DFT results

r2SCAN+rVV10 gives ordered Hg₀.₂₅Zn₀.₇₅Te in P-43m a theoretical smallest direct gap of 1.13 eV.
learned potential, on a structure that it relaxed and DFT didn't predicts that a (0001)-oriented surface of InGe₆Te₈ in R-3 has a MLIP adsorption energy of OH at the MLIP-relaxed geometry, without DFT relaxation of -0.19 eV.
RPBE gives a (1 2 1)-oriented surface of NiPt₄ in I4/m an E_ads(H) from RPBE of -0.38 eV, an E_ads(S) from RPBE of -1.493 eV and a hydrogen adsorption energy minus sulfur adsorption energy calculated with the RPBE functional of 1.11 eV.
RPBE gives a (2 1 0)-oriented surface of ZrGe in Pnma an E_ads(H) from RPBE of 0.001 eV.
r²SCAN predicts that GaOsO₄ in I4₁md has a calculated density of 8.61 g cm⁻³, an E_hull (compound itself excluded from the hull) of 4 meV/atom, a cohesive energy of 5.22 eV per atom and a density of states at the Fermi energy of 0.03 per eV per atom.
r²SCAN gives L11 PdPt (remark: the magnetic order is undecided) a net magnetization of 0.37 μ_B/atom.
r2SCAN+rVV10 gives Cd₂OS in Pna2₁ a B_0 of 82 GPa.
r²SCAN gives CaNi₅Si₃ in Pnma a calculated density of 6.00 g cm⁻³, an E_hull (compound itself excluded from the hull) of 12 meV/atom, a cohesive energy of 4.96 eV per atom and a density of states at the Fermi energy of 0.44 per eV per atom.
r²SCAN gives O3-LiMoO₂ a G-modulus of 111 GPa and a modulus of elasticity of 276 GPa.
the study of doping limits (r2SCAN+rVV10, against HSE06's band edges) gives Cd₃Se₂S in Cmc2₁ a depth of the n-type pinning level below the bottom of the conduction band of -0.83 eV, an E_pin(p-type) − E_VBM of -0.17 eV and a larger of the doping-limit offsets E_C − E_lim(n) and E_lim(p) − E_V of -0.17 eV.
r²SCAN predicts that HfZr₄N in C2/c has a calculated density of 7.74 g cm⁻³, an E_hull (compound itself excluded from the hull) of 34 meV/atom, a cohesive energy of 6.32 eV per atom and a density of states at the Fermi energy of 0.62 per eV per atom.
r²SCAN predicts that Gd2Cu2Tl in Cmmm has a calculated density of 9.75 g cm⁻³, an E_hull (compound itself excluded from the hull) of -5 meV/atom, a cohesive energy of 3.90 eV per atom and a density of states at the Fermi energy of 0.69 per eV per atom.